First-principles data

crystal	symmetry	theory	result
SnC2O4 (tin oxalate)	No. 15	PBE	crystal density 2.87 g/cm^3; energy above the convex hull of competing phases 76 meV per atom; cohesive energy (E_coh) 5.68 eV/atom
La2Cu11Ga6	No. 166	PBE	net magnetization 0.00 μB/atom